At the optB88-vdW//rev-vdW-DF2 level, an HEtCp molecule adsorbed on the (100) surface of rhodium (EtCpH: 1-ethylcyclopentadiene) (remark: the same calculation in rev-vdW-DF2 missed its lab check on binding energies) shows a Gibbs adsorption energy within the harmonic approximation at 200 °C and 10 Pa of -1.22 eV, a Gibbs adsorption energy within the harmonic approximation at 300 °C and 10 Pa of -0.92 eV and a Gibbs adsorption energy within the harmonic approximation at 400 °C and 10 Pa of -0.63 eV.
According to r2SCAN+rVV10, the reaction Pt(MeCp)Me3 → Pt(MeCp)Me2* + Me* (dissociative adsorption) on pristine Pt(111) surface (slab model with a 1.07 nm² lateral cell) (remark: crowded by its periodic images; its electronic state is in doubt) has a ZPE correction to the transition state energy, referenced to the separated reactants of -0.05 eV.
According to DD-r2SCAN, the arsenic–silicon complex (As_{Si}–Si_{i}) in Si (spin state with total moment 1 μB for defect charge 0 and 0 μB for defect charge -1) (remark: it has rearranged away from the named sites; such values missed their lab check) has an E(q = 0, R_eq of q = -1) − E(q = 0, R_eq of q = 0) of 0.12 eV and an E(q = -1, R_eq of q = 0) − E(q = -1, R_eq of q = -1) of 0.12 eV.
At the optB88-vdW//rev-vdW-DF2 level, the elementary step N(CH3)2* → CH3NCH2* + H* on D0₂₃-type ZrAl3(110) with Al termination (remark: the same calculation in rev-vdW-DF2 missed its lab check) shows a forward activation barrier from the adsorbed reactant of 1.49 eV.
At the HSE06+D3(BJ) level, an O vacancy with added N near the interface of amorphous Al2O3 on monolayer MoS2 (1.5 Å into the amorphous Al2O3 from interface 1) (remark: one site in one model; not checked against measurements) shows a binding energy of N relative to a free N atom (positive if bound), charge state 0 before and after binding of 5.93 eV.
At the PBEsol ΔSCF on r2SCAN+rVV10 geometries level, a Co atom (bonded to 7 C, and to Al of the surface) of intact adsorbed CoCp(CO)2 on bare, unpassivated (10-10) AlN (coverage 1.08 × 10¹⁴ cm⁻²) (remark: not checked against measurements; less sure for a transition metal in a compound) shows a ΔE_B(Co 2p3/2) w.r.t. Co bonded to 7 C in gas-phase CpCo(CO)2 of -0.93 eV.
At the r2SCAN ΔSCF on r2SCAN+rVV10 geometries level, a Cl atom (bonded to Ta of the surface) of the adsorbed product of the step MoO2Cl2 → MoO2Cl* + Cl* on bare cubic TaN(100), distorted (coverage 0.65 per nm²) (remark: not checked against measurements; the thin slab distorts; the surface is metastable, as it has a lower form; the program warned about the relaxation's electronic state; the slab is probably too thin, so it may be 0.4 eV off; the product may have lower forms) shows a ΔBE(Cl 2p3/2) vs. Cl bonded to Mo in MoO2Cl2(g) (adsorbate-free surface work function Φ added) of -5.02 eV, a Cl 2p3/2 BE shift, initial-state part (adsorbate-free surface WF added, reference: Cl bonded to Mo in gas-phase MoO2Cl2) of -2.79 eV and a Cl 2p3/2 BE shift due to final-state effects, referenced to Cl bound to Mo in MoO2Cl2 vapor (WF of the adsorbate-free surface added to the BE) of -2.23 eV.
At the binary-encounter-Bethe (BEB) theory on G0W0 levels//ωB97X-D3(BJ) level, gaseous Mo(NtBu)(NH2)2 (name: diamido(tert-butylimido)molybdenum) (remark: not checked against measurements; a ground state's spin is unsure) shows a ⟨σ_ion v⟩ for Maxwellian electrons at kT_e = 2 eV of 2.1e-15 m³/s, a ⟨σ_ion v⟩ for Maxwellian electrons at kT_e = 3 eV of 1e-14 m³/s, a ⟨σ_ion v⟩ for Maxwellian electrons at kT_e = 5 eV of 4.9e-14 m³/s and a ⟨σ_ion v⟩ for Maxwellian electrons at kT_e = 10 eV of 2.1e-13 m³/s.
At the r2SCAN molecular dynamics level, the recoil ejection of HfCl from the surface of amorphous HfO2 with 6.7 OH per nm², then modified (added HCl: 0.8 per nm²) (20.41 eV recoil of HfCl as a whole along the outward surface normal, 6 Hf-O bonds to the surface, Hf 3.26 Å below the highest atom, 1.19 nm² cell, 0 K, single trajectory, departing fragment = kicked atoms plus any ligands still attached, minus any atoms that broke away) (remark: may be off, as the trajectory didn't conserve energy well; a learned potential made the glass) shows a sphere-projected magnetic moment of the leaving fragment at 13.3 fs of 0.00 μ_B, a sphere-projected magnetic moment of the leaving fragment at 25.3 fs of 0.00 μ_B, a sphere-projected magnetic moment of the leaving fragment at 41.8 fs of 0.00 μ_B, a sphere-projected magnetic moment of the leaving fragment at 59.8 fs of 0.00 μ_B, a sphere-projected magnetic moment of the leaving fragment at 79.3 fs of 0.00 μ_B and a sphere-projected magnetic moment of the leaving fragment at 101.8 fs of 0.00 μ_B.
At the HSE06 + one-dimensional multiphonon theory level, substitutional arsenic on the aluminum site (As_{Al}) in α-Al2O3 (spin state with total moment 1 μB for defect charge +1 and 0 μB for defect charge 0) (remark: one charge is never the lowest (negative U); such values missed their lab check badly, and real capture can be far faster) shows a direct multiphonon hole capture cross-section at 300 K, charge state 0 of 1e-20 cm², a direct multiphonon hole capture cross-section at 150 K, charge state 0 of 7.4e-21 cm², a direct multiphonon hole capture cross-section at 450 K, charge state 0 of 2.7e-20 cm², a direct multiphonon rate coefficient for hole capture at T = 300 K into the defect with initial charge q = 0 of 8e-14 cm³/s and a thermal activation energy of σ_p near 300 K, hole capture by the defect in charge state 0 of 0.04 eV.
According to RPBE on rescaled rev-vdW-DF2 geometries, S_Ti in Ti5Si3(0001) (Si/Ti-terminated, site depth 1.1 Å) (S moves off-site on relaxation) (remark: the same calculation in rev-vdW-DF2 missed its lab check on pure metals; metastable, as the impurity lies over 1 eV lower away from the site) has a S-for-Ti substitutional energy with μ(S) = E(H2S, gas) − E(H2, gas) and μ(Ti) = E(solid Ti) per atom of 2.87 eV and a segregation energy ΔE_seg referenced to a like site 3.8 Å beneath the surface (negative values favour this site) of -0.04 eV.
At the r2SCAN on r2SCAN+rVV10 geometries level, the adsorbed product of the step MoO2Cl2 → MoO2Cl* + Cl* on bare Cu(110) surface (coverage 0.93 × 10¹⁴ cm⁻²) (remark: not fully relaxed in its magnetic state; the product may have lower forms) shows a surface work function in the presence of the adsorbate of 4.97 eV.